Computed values

Compound  System  Method  Remark  Calculated smallest direct gap [eV]  experiment
15R-ZnS  (0001) biaxial strain, ε = +4.5%  r²SCAN  doubtful: a label or description may not fit the structure that was computed  2.357  unstrained ZnS (zincblende, F-43m): band gap 3.54 eV (300 K, direct)